DFT results

HISS predicts that Al2B4As3P3 [Cm] has a theoretical bandgap of 0.97 eV. PBEsol+D3(BJ) predicts that AlGa$_2$P$_2$Sb [I-4m2] (pressure: 1.5 GPa) has a theoretical bandgap of 0.59 eV. r²SCAN+rVV10 predicts that In$_2$TlNaCl$_4$ [P2/m] has a theoretical bandgap of 1.43 eV. DFT-HSE06 predicts that In$_2$GeSTe$_2$ [P3m1] has a theoretical bandgap of 0.00 eV. HISS predicts that Li$_2$Ta$_3$ [I4/mmm] (in the unit cell of Ta$_3$Cu$_2$) has a theoretical bandgap of 0.00 eV. DFT-PBEsol predicts that SnCuRh$_2$ [I4/mmm] has a theoretical bandgap of 0.00 eV. revPBE0 gives CaF$_2$ (calcium difluoride) [Fm-3m] (biaxial ε$_∥$ = +3%, (110) plane) a theoretical bandgap of 10.18 eV. In the lab, unstrained CaF2 (fluorite, Fm-3m) shows a band gap of 12.2 eV (low temperature). SCAN predicts that A15 Mo3Ge [Pm-3n] has a theoretical bandgap of 0.00 eV. As measured, it has a band gap of 0 eV (A15, a metal, no gap). QSGW predicts that ZnMgO$_2$ [P-4m2] (pressure: 1.5 GPa) has a theoretical bandgap of 5.61 eV. Experiment gives Mg0.5Zn0.5O (alloy) a band gap of 4.5 eV (film). DFT-HSE06 predicts that OsFrF$_6$ [R-3m] (biaxial ε$_∥$ = +2%, (10-10) plane) has a theoretical bandgap of 3.73 eV. DFT-HSE06 predicts that VWNb$_2$C$_4$ [P3m1] has a theoretical bandgap of 0.00 eV. DFT (LDA) gives Ga$_4$Se$_3$S$_5$ [P1] (biaxial ε$_∥$ = -2.4%, (001) plane) a theoretical bandgap of 0.95 eV.